Q: What does ωB97X-D3(BJ) give for the reactant complex of the gas-phase reaction Hf(CH3O)(MeCp)2(CH3) + cyclo[OSiH2OSiH2OSiH2] → Hf(OSiH2OSiH2OSiH2OCH3)(MeCp)2(CH3) (singlet; second reactant: a molecular model of a siloxane ring of three Si; surface modeled: silica)?
A: The S − S(separated reactants) at 298 K and 1 bar is -220.9 J/(mol K) and the Σq_Hirshfeld (atoms of reactant 1) is 0.22 e.

Task: estimate the ωB97X-D3(BJ) result for the gas-phase adduct of NbBr<sub>5</sub> with H<sub>2</sub>O<sub>2</sub> preceding protonolysis to Nb(OOH)Br<sub>4</sub> and HBr (multiplicity: singlet).
Answer: S − S(separated reactants) at 298 K and 1 bar -154.1 J/(mol K) and Σq_Hirshfeld (atoms of reactant 1) -0.10 e

Task: estimate the ωB97X-D3(BJ) result for a reaction intermediate of CuI + CH<sub>4</sub> → CuH(CH<sub>3</sub>)I (oxidative addition, gas phase) (2S+1 = 1, both reactant-side and product-side bonds present).
Answer: S − S(separated reactants) at 298 K and 1 bar -111.5 J/(mol K), d(Cu–H) of the additional bond between the reactants 1.91 Å, bond order (Mayer) of the additional Cu···H bonding interaction between the reactants 0.15 and Σq_Hirshfeld (atoms of reactant 1) -0.11 e

Q: What does ωB97X-D3(BJ) give for the product complex of the gas-phase ligand exchange Co(acac)2 + SiH<sub>2</sub>I<sub>2</sub> → Co(acac)I + SiH<sub>2</sub>IOC(CH<sub>3</sub>)(CHC(CH<sub>3</sub>)(O)) (quartet; acac: acetylacetonate)?
A: The S − S(separated reactants) at 298 K and 1 bar is -174.7 J/(mol K), the d(Co–I) of the additional bond between the reactants is 2.63 Å, the bond order (Mayer) of the additional Co···I bonding interaction between the reactants is 0.60, the Σq_Hirshfeld (atoms of reactant 1) is 0.23 e and the fragment spin population of reactant 1 is 2.83.

Q: What does ωB97X-D3(BJ) give for the product complex of the gas-phase oxygen transfer Rh(EtCp) + N2O → RhO(EtCp) + N2 (S = 1)?
A: The S − S(separated reactants) at 298 K and 1 bar is -145.5 J/(mol K), the d(Rh–N) of the additional bond between the reactants is 2.05 Å, the bond order (Mayer) of the additional Rh···N bonding interaction between the reactants is 0.41, the Σq_Hirshfeld (atoms of reactant 1) is 0.28 e and the fragment spin population of reactant 1 is 1.02.

Task: estimate the ωB97X-D3(BJ) result for the complex of HfF<sub>3</sub>I with SiH<sub>2</sub>FI formed when HfF<sub>4</sub> and SiH<sub>2</sub>I<sub>2</sub> exchange ligands in the gas phase (multiplicity: singlet).
Answer: S − S(separated reactants) at 298 K and 1 bar -145.8 J/(mol K) and Σq_Hirshfeld (atoms of reactant 1) -0.12 e

Q: What does ωB97X-D3(BJ) give for the reactant complex of the gas-phase protolysis NbBr5 + CH3CH(CH3)OH → Nb(CH3CH(CH3)O)Br4 + HBr (singlet)?
A: The S − S(separated reactants) at 298 K and 1 bar is -168.3 J/(mol K) and the Σq_Hirshfeld (atoms of reactant 1) is -0.19 e.

Q: What does ωB97X-D3(BJ) give for the gas-phase adduct of ScCl<sub>2</sub>I with HI preceding protonolysis to ScClI<sub>2</sub> and HCl (multiplicity: singlet)?
A: The S − S(separated reactants) at 298 K and 1 bar is -131.6 J/(mol K) and the Σq_Hirshfeld (atoms of reactant 1) is -0.31 e.

Q: What does ωB97X-D3(BJ) give for the product complex of the gas-phase reaction Al(CH3CH(CH3)O)(CH3)2 + Si(NH2)(OSiH3)3 → Al(CH3CH(CH3)O)(CH3)(NH2) + Si(CH3)(OSiH3)3 (singlet; second reactant: a molecular model of an amino group on oxide; surface modeled: silicon oxynitride)?
A: The S − S(separated reactants) at 298 K and 1 bar is -253.9 J/(mol K), the d(Al–O) of the additional bond between the reactants is 1.88 Å, the bond order (Mayer) of the additional Al···O bonding interaction between the reactants is 0.58, the d(O–Si) of the additional bond between the reactants is 1.94 Å, the bond order (Mayer) of the additional O···Si bonding interaction between the reactants is 0.55 and the Σq_Hirshfeld (atoms of reactant 1) is 0.23 e.

Q: What does ωB97X-D3(BJ) give for the product complex of the gas-phase protolysis ScCp3 + CH3OH → Sc(CH3O)Cp2 + CpH (multiplicity: singlet)?
A: The S − S(separated reactants) at 298 K and 1 bar is -136.6 J/(mol K) and the Σq_Hirshfeld (atoms of reactant 1) is 0.23 e.

Task: estimate the ωB97X-D3(BJ) result for the complex of Ni(C<sub>2</sub>H<sub>5</sub>)Cl with Zn(C<sub>2</sub>H<sub>5</sub>)Cl formed when NiCl<sub>2</sub> and Zn(C<sub>2</sub>H<sub>5</sub>)<sub>2</sub> exchange ligands in the gas phase (S = 1).
Answer: S − S(separated reactants) at 298 K and 1 bar -137.0 J/(mol K), d(Cl–Zn) of the additional bond between the reactants 2.33 Å, bond order (Mayer) of the additional Cl···Zn bonding interaction between the reactants 0.52, Σq_Hirshfeld (atoms of reactant 1) -0.13 e and fragment spin population of reactant 1 1.73

Task: estimate the ωB97X-D3(BJ) result for the complex of AlHF<sub>2</sub> with SiF(CH<sub>3</sub>)<sub>3</sub> formed when AlF<sub>3</sub> and SiH(CH<sub>3</sub>)<sub>3</sub> exchange ligands in the gas phase (multiplicity: singlet).
Answer: S − S(separated reactants) at 298 K and 1 bar -141.8 J/(mol K) and Σq_Hirshfeld (atoms of reactant 1) -0.21 e

Task: estimate the ωB97X-D3(BJ) result for the product complex of the gas-phase reaction MoH2Cp2 + Si(OH)3(Si(OH)3) → MoH(Si(OH)3)Cp2 + SiH(OH)3 (singlet; second reactant: a molecular model of an oxygen vacancy, which is an Si-Si bond; surface modeled: silica).
Answer: S − S(separated reactants) at 298 K and 1 bar -191.6 J/(mol K) and Σq_Hirshfeld (atoms of reactant 1) 0.18 e

Task: estimate the ωB97X-D3(BJ) result for the reactant complex of the gas-phase ligand exchange MoCl5 + Al(N(CH3)2)3 → Mo(N(CH3)2)Cl4 + Al(N(CH3)2)2Cl (doublet).
Answer: S − S(separated reactants) at 298 K and 1 bar -167.1 J/(mol K), Σq_Hirshfeld (atoms of reactant 1) 0.21 e and fragment spin population of reactant 1 1.00

Q: What does ωB97X-D3(BJ) give for the reactant complex of the gas-phase abstraction Ir(Me-amd)(CO)2 + O → Ir(CH3NC(CH2)NCH3)(CO)2 + OH (triplet; Me-amd: N,N'-dimethylacetamidinate)?
A: The S − S(separated reactants) at 298 K and 1 bar is -130.1 J/(mol K), the d(Ir–O) of the additional bond between the reactants is 2.05 Å, the bond order (Mayer) of the additional Ir···O bonding interaction between the reactants is 0.78, the Σq_Hirshfeld (atoms of reactant 1) is 0.30 e and the fragment spin population of reactant 1 is 0.84.

Q: What does ωB97X-D3(BJ) give for the product complex of the gas-phase protolysis Nb(N(CH3)2)5 + HCOOH → Nb(N(CH3)2)4(HCOO) + HN(CH3)2 (singlet)?
A: The S − S(separated reactants) at 298 K and 1 bar is -190.0 J/(mol K) and the Σq_Hirshfeld (atoms of reactant 1) is 0.24 e.

Task: estimate the ωB97X-D3(BJ) result for the RhCl(PF3)2···H2O2 precursor complex on the gas-phase protolysis pathway to Rh(OOH)(PF3)2 + HCl (singlet).
Answer: S − S(separated reactants) at 298 K and 1 bar -167.1 J/(mol K) and Σq_Hirshfeld (atoms of reactant 1) -0.10 e

Q: What does ωB97X-D3(BJ) give for the reactant complex of the oxygen-transfer reaction Pt(CH<sub>3</sub>)<sub>2</sub>(CO) + N<sub>2</sub>O → PtO(CH<sub>3</sub>)<sub>2</sub>(CO) + N<sub>2</sub> in the gas phase (multiplicity: singlet)?
A: The S − S(separated reactants) at 298 K and 1 bar is -144.8 J/(mol K) and the Σq_Hirshfeld (atoms of reactant 1) is -0.11 e.

Task: estimate the ωB97X-D3(BJ) result for the pre-reactive complex of the abstraction AlH(CH<sub>3</sub>)<sub>2</sub> + F → AlH(CH<sub>2</sub>)(CH<sub>3</sub>) + HF in the gas phase (spin multiplicity 2).
Answer: S − S(separated reactants) at 298 K and 1 bar -101.6 J/(mol K), d(Al–F) of the additional bond between the reactants 1.67 Å, bond order (Mayer) of the additional Al···F bonding interaction between the reactants 1.03, Σq_Hirshfeld (atoms of reactant 1) 0.32 e and fragment spin population of reactant 1 0.98

Q: What does ωB97X-D3(BJ) give for an intermediate in the gas-phase formation of Ru(NH2)2Cl4 from RuCl4 and N2H4 via oxidative addition (singlet, with both the old and the new bonds) (remark: a ground state's spin is unsure; spin-contaminated)?
A: The S − S(separated reactants) at 298 K and 1 bar is -176.8 J/(mol K).

Q: What does ωB97X-D3(BJ) give for the reactant complex of the gas-phase oxidative addition Rh(EtCp) + PH3 → RhH(EtCp)(PH2) (S = 1)?
A: The S − S(separated reactants) at 298 K and 1 bar is -149.8 J/(mol K), the Σq_Hirshfeld (atoms of reactant 1) is -0.07 e and the fragment spin population of reactant 1 is 1.89.

Q: What does ωB97X-D3(BJ) give for the gas-phase adduct of PtCl2(CO) with PH3 preceding oxidative addition to form PtH(PH2)Cl2(CO) (singlet)?
A: The S − S(separated reactants) at 298 K and 1 bar is -157.6 J/(mol K), the d(Cl–P) of the additional bond between the reactants is 2.92 Å, the bond order (Mayer) of the additional Cl···P bonding interaction between the reactants is 0.12 and the Σq_Hirshfeld (atoms of reactant 1) is -0.28 e.

Q: What does ωB97X-D3(BJ) give for a ligand-transfer intermediate in the gas-phase reaction RhHCl<sub>2</sub> + BH<sub>3</sub> → RhH<sub>2</sub>Cl + BH<sub>2</sub>Cl (triplet, with both the old and the new bonds, off the path)?
A: The S − S(separated reactants) at 298 K and 1 bar is -145.8 J/(mol K), the d(Rh–B) of the additional bond between the reactants is 2.12 Å, the bond order (Mayer) of the additional Rh···B bonding interaction between the reactants is 0.45, the d(Rh–H) of the additional bond between the reactants is 1.99 Å, the bond order (Mayer) of the additional Rh···H bonding interaction between the reactants is 0.22 and the Σq_Hirshfeld (atoms of reactant 1) is 0.11 e.

Task: estimate the ωB97X-D3(BJ) result for the product complex of the gas-phase ligand exchange Nb(N(CH3)2)5 + Al(CH3)3 → Nb(N(CH3)2)4(CH3) + Al(N(CH3)2)(CH3)2 (multiplicity: singlet).
Answer: S − S(separated reactants) at 298 K and 1 bar -251.9 J/(mol K), d(N–Al) of the additional bond between the reactants 1.97 Å, bond order (Mayer) of the additional N···Al bonding interaction between the reactants 0.60 and Σq_Hirshfeld (atoms of reactant 1) 0.26 e

Task: estimate the ωB97X-D3(BJ) result for the complex of Ir(CH<sub>3</sub>)<sub>2</sub>F<sub>4</sub> with Al(CH<sub>3</sub>)<sub>2</sub>F formed when Ir(CH<sub>3</sub>)F<sub>5</sub> and Al(CH<sub>3</sub>)<sub>3</sub> exchange ligands in the gas phase (spin quartet).
Answer: S − S(separated reactants) at 298 K and 1 bar -144.3 J/(mol K), F–Al bond length for the shorter additional bond between the two reactants 1.77 Å, F–Al Mayer bond order (shorter extra bond linking the reactants) 0.72, F–Al bond length for the longer additional bond between the two reactants 1.89 Å, Mayer bond order of the longer additional F-Al bond between the two reactants 0.51 and Σq_Hirshfeld (atoms of reactant 1) -0.42 e

Q: What does ωB97X-D3(BJ) give for the reactant complex of the gas-phase ligand exchange MoH2(EtCp)2 + AlH3 → MoH3(EtCp) + AlH2(EtCp) (multiplicity: singlet)?
A: The S − S(separated reactants) at 298 K and 1 bar is -156.7 J/(mol K), the d(Mo–Al) of the additional bond between the reactants is 2.88 Å, the bond order (Mayer) of the additional Mo···Al bonding interaction between the reactants is 0.41, the H–Al bond length for the shorter additional bond between the two reactants is 1.95 Å, the H–Al Mayer bond order (shorter extra bond linking the reactants) is 0.19 and the H–Al bond length for the longer additional bond between the two reactants is 2.11 Å.